First-principles data

We ran PBEsol, harmonic on Ni5Ge3 (#15) (element: Ge) and found that its lowest optical phonon at Γ (negative if imaginary) by PBEsol is 29 cm⁻¹, its highest phonon at Γ without the LO shift by PBEsol is 317 cm⁻¹, its lowest phonon among the waves that double the cell (negative if imaginary) by PBEsol is 53 cm⁻¹, its most imaginary phonon (negative, or 0 if there is none) by PBEsol is 0 cm⁻¹, its top of the phonon spectrum by PBEsol is 325 cm⁻¹ and its mean phonon frequency by PBEsol is 182 cm⁻¹.
We ran PBEsol, harmonic on BiAl2Se4 (#126) and found that its lowest optical phonon at Γ (negative if imaginary) by PBEsol is 30 cm⁻¹, its highest phonon at Γ without the LO shift by PBEsol is 437 cm⁻¹, its lowest phonon among the waves that double the cell (negative if imaginary) by PBEsol is 21 cm⁻¹, its most imaginary phonon (negative, or 0 if there is none) by PBEsol is 0 cm⁻¹, its top of the phonon spectrum by PBEsol is 437 cm⁻¹ and its mean phonon frequency by PBEsol is 175 cm⁻¹.
When Th5SbTe4 (#123) (element: Te) is calculated with PBEsol, harmonic, the lowest optical phonon at Γ (negative if imaginary) by PBEsol is 38 cm⁻¹, the highest phonon at Γ without the LO shift by PBEsol is 140 cm⁻¹, the lowest phonon among the waves that double the cell (negative if imaginary) by PBEsol is 20 cm⁻¹, the most imaginary phonon (negative, or 0 if there is none) by PBEsol is 0 cm⁻¹, the top of the phonon spectrum by PBEsol is 145 cm⁻¹ and the mean phonon frequency by PBEsol is 104 cm⁻¹.
When NaPt3Ga2 (#191) (element: Na) is calculated with PBEsol, harmonic, the lowest optical phonon at Γ (negative if imaginary) by PBEsol is 41 cm⁻¹, the highest phonon at Γ without the LO shift by PBEsol is 262 cm⁻¹, the lowest phonon among the waves that double the cell (negative if imaginary) by PBEsol is 25 cm⁻¹, the most imaginary phonon (negative, or 0 if there is none) by PBEsol is 0 cm⁻¹, the top of the phonon spectrum by PBEsol is 286 cm⁻¹ and the mean phonon frequency by PBEsol is 131 cm⁻¹.
We ran PBEsol, harmonic on orthorhombic CaTiO3 (#62) and found that its lowest optical phonon at Γ (negative if imaginary) by PBEsol is 31 cm⁻¹, its highest phonon at Γ without the LO shift by PBEsol is 798 cm⁻¹, its lowest phonon among the waves that double the cell (negative if imaginary) by PBEsol is 62 cm⁻¹, its most imaginary phonon (negative, or 0 if there is none) by PBEsol is 0 cm⁻¹, its top of the phonon spectrum by PBEsol is 798 cm⁻¹ and its mean phonon frequency by PBEsol is 338 cm⁻¹.
We ran PBEsol, harmonic on Rh4Zn3Ge (#123) (element: Zn) and found that its lowest optical phonon at Γ (negative if imaginary) by PBEsol is 105 cm⁻¹, its highest phonon at Γ without the LO shift by PBEsol is 265 cm⁻¹, its lowest phonon among the waves that double the cell (negative if imaginary) by PBEsol is 79 cm⁻¹, its most imaginary phonon (negative, or 0 if there is none) by PBEsol is 0 cm⁻¹, its top of the phonon spectrum by PBEsol is 267 cm⁻¹ and its mean phonon frequency by PBEsol is 173 cm⁻¹.